{"formula": "Cu2SrBaGe4", "sg": "C2/m, #12", "case": "2:2 superlattice", "xc": "DFT (r2SCAN)", "Ba–neighbour distance averaged over the 15 closest atoms [Å]": 3.426, "Sr–neighbour distance averaged over the 15 closest atoms [Å]": 3.397}